First-principles data

[MS-PBEl] monoclinic ordered In0.75Al0.25Sb0.75As0.25 [Pm]: E_mix (ref. In3AlSb4 and In3AlAs4, both Amm2) = 17.70 meV atom⁻¹